Simulation summary

Within RPBE, wurtzite SiGe in P63mc is found to have a K0 of 68 GPa.